Ga2AlInSb4 (Pm)
functional: HSE06 hybrid DFT
remark: doubtful: it includes the strain energy of another functional's geometry
mixing energy relative to GaAlSb2 and GaInSb2 in the R3m structure: 2.527 meV per atom